Simulation summary

With HSE06, we obtain for CsNa2InCl6 (R3, rhombohedral) a theoretical band gap E_g of 5.03 eV. With r2SCAN, we obtain for Na2LiRhCl6 (R3) (+1.6% uniaxial strain along [0001]) a lowest q = 0 optical phonon frequency ν_opt (minus sign if imaginary) of 67.32 cm-1, a relative permittivity ε_r (electronic contribution, averaged over directions) of 2.920, a directionally averaged long-wavelength refractive index of 1.709 and a linear birefringence (e-ray index minus o-ray index) of -0.124. With PBEsol, we obtain for MgGeAs2O8 (C2/m) a highest Γ-point phonon frequency of the simulation cell of 933.6 cm-1. Calculations on KNa2PO4 (I-42m) with r2SCAN yield a theoretical density of 2.714 g cm⁻³, a mean NN distance of 1.888 Å, a lattice parameter along the a axis of 5.577 Å, a c of 7.085 Å and an average P-site bond length (4 nearest neighbors) of 1.549 Å. With r2SCAN, we obtain for ZnSi3 (P-6m2, hexagonal) an ab-plane ρ × λ of 4.699 10⁻¹⁶ Ω m² and a ρλ along the c-axis of 6.150 10⁻¹⁶ Ω m². With PBEsol, we obtain for MnNi2 (C2/m, monoclinic) (remark: not the ground state; without LO-TO splitting) a highest Γ-point phonon frequency of 291 cm-1. With PBEsol, we obtain for Mg4AlNbO8 (F-43m, cubic) a lowest q = 0 optical phonon frequency ν_opt (minus sign if imaginary) of 162.4 cm-1, a relative permittivity ε_r (electronic contribution, averaged over directions) of 3.510, a directionally averaged lattice thermal conductivity κ_L at 300 K of 13.12 W/m·K, an average lattice thermal conductivity of the isotopically pure crystal at 300 K of 13.29 W/m·K, a directionally averaged long-wavelength refractive index of 1.874 and a linear birefringence (e-ray index minus o-ray index) of 0.000. Calculations on Cu5Al3 (Cmmm, orthorhombic) with PBEsol yield an atomic volume of 12.4 A^3/atom. Calculations on orthorhombic zinc silicon nitride with r²SCAN+D3(BJ) yield an atomic volume of 10.2 A^3/atom. With r²SCAN+D3(BJ)+SOC, we obtain for LaY2Rh3C6 (C2, monoclinic) (remark: doubtful: it includes the strain energy of another functional's geometry) a mixing enthalpy with respect to Amm2 YRhC2 and Amm2 LaRhC2 of 17.84 meV atom⁻¹. Calculations on Cd3MgS3Te (R3m) with HSE06 yield a ΔE_f of -0.88 eV/atom. With SCAN, we obtain for SrMo2Si2C (P4/mmm) (+2.4% shear strain between [100] and [001]) a mean density of states in a window of roughly ±0.2 eV centred on E_F of 0.403 states/eV per atom.